- RbY2CuS4 (space group Cmcm): r²SCAN E_form -1.92 eV atom⁻¹
- BiO6SbV (space group C2/c): r2SCAN+U E_form -1.87 eV atom⁻¹
- Chevrel-phase Mo3Te4: r²SCAN E_form -0.30 eV atom⁻¹
- CaO6PtSb (space group P-31c): r²SCAN E_form -1.59 eV atom⁻¹
- Ag4CdS7Si2 (space group Cc): r²SCAN E_form -0.53 eV atom⁻¹
- BaInGaF6 (space group P3m1): r²SCAN E_form -3.12 eV atom⁻¹
- Cr2La3N6 (space group I4/mmm): r²SCAN E_form -1.19 eV atom⁻¹
- GaCrF6 (space group R-3): r2SCAN+U E_form -2.98 eV atom⁻¹
- NH4FePO4·H2O (space group Pc): r2SCAN+U+rVV10 E_form -1.38 eV atom⁻¹
- N3OZr4 (space group Cmmm): r²SCAN E_form -2.11 eV atom⁻¹
- Cu3PSe2S2 (space group Pmn21): r²SCAN E_form -0.27 eV atom⁻¹
- HfZr2C3 (space group P-3m1): r²SCAN E_form -1.03 eV atom⁻¹
- AgSe2Y (space group P212121): r²SCAN E_form -1.43 eV atom⁻¹
- Cd2CuO8P2 (space group P-1): r²SCAN E_form -1.94 eV atom⁻¹
- spodumene (AlLiO6Si2): r²SCAN E_form -3.03 eV atom⁻¹; vs experiment: formation enthalpy -3.163 eV/atom (α-spodumene)
- Y2(CO3)2(C2O4)·2H2O (space group Cmcm): r2SCAN+rVV10 E_form -1.95 eV atom⁻¹
- Ge2MgO7Sr2 (space group P-421m): r²SCAN E_form -2.61 eV atom⁻¹
- N3ScW (space group R3c): r²SCAN E_form -1.10 eV atom⁻¹
- Si64Se (space group P-43m): r²SCAN E_form 0.08 eV atom⁻¹
- Sr3ScIrO6 (space group R-3c): r²SCAN E_form -2.79 eV atom⁻¹
- Sr3Al2N4 (space group Pnna): r²SCAN E_form -1.21 eV atom⁻¹
- CaCrF6Li (space group P-31c): r2SCAN+U E_form -3.51 eV atom⁻¹
- Ba3GaN3 (space group P63/m): r²SCAN E_form -0.70 eV atom⁻¹
- Fe9O10 (space group P-1): r2SCAN+U E_form -1.48 eV atom⁻¹